DFT results

formula	case	theory	remark	result
CC(O)CO* → CCO* + CO* on Ir(100)	-	harmonic transition-state theory on optB88-vdW//rev-vdW-DF2	the same calculation in rev-vdW-DF2 missed its lab check on barriers	base-10 logarithm of the forward reaction rate constant in s⁻¹ at 200 °C 12.1; base-10 logarithm of the forward reaction rate constant in s⁻¹ at 300 °C 12.4; base-10 logarithm of the forward reaction rate constant in s⁻¹ at 400 °C 12.5; log10 k$_b$ (s⁻¹ per site, unit coverages) at 300 °C -2.8
CO$_2$(ads) → CO(ads) + O(ads) on Rh(211) at an O precoverage of 7.5 nm⁻²	slab area 1.07 × 10⁻¹⁴ cm² per cell	harmonic transition-state theory on RPBE//rev-vdW-DF2	the barrier may be too high, as the path starts above the reactants' lowest state; the layer rearranges into a higher form than its reference, and a lower one may exist	base-10 logarithm of the forward reaction rate constant in s⁻¹ at 200 °C -7.1; base-10 logarithm of the forward reaction rate constant in s⁻¹ at 300 °C -4.0; base-10 logarithm of the forward reaction rate constant in s⁻¹ at 400 °C -1.8; log10 k$_b$ (s⁻¹ per site, unit coverages) at 300 °C 5.2; log10(reaction probability per collision from the gas) at 300 °C, site blocking by the layer ignored -18.9
(CH3)2NNH2* → CH3N(CH2)NH2* + H* on Ru(0001) at an hfac precoverage of 1.3 nm⁻²	1.59 nm² cell, hfac: hexafluoroacetylacetonate	harmonic transition-state theory on r2SCAN+rVV10//rev-vdW-DF2	the same calculation in rev-vdW-DF2 missed its lab check on clean surfaces' barriers; may be too fast, as any rise to the separated fragments isn't counted	base-10 logarithm of the forward reaction rate constant in s⁻¹ at 200 °C 8.1; base-10 logarithm of the forward reaction rate constant in s⁻¹ at 300 °C 9.0; base-10 logarithm of the forward reaction rate constant in s⁻¹ at 400 °C 9.6
H loss from CH$_2$CH* to give C$_2$H$_2$* and H* on the Si-terminated (210) facet of HfSi (axis convention b < c < a)	-	harmonic transition-state theory on rev-vdW-DF2	this method missed its lab check on barriers	base-10 logarithm of the forward reaction rate constant in s⁻¹ at 200 °C 3.6; base-10 logarithm of the forward reaction rate constant in s⁻¹ at 300 °C 5.3; base-10 logarithm of the forward reaction rate constant in s⁻¹ at 400 °C 6.4; log10 k$_b$ (s⁻¹ per site, unit coverages) at 300 °C 6.8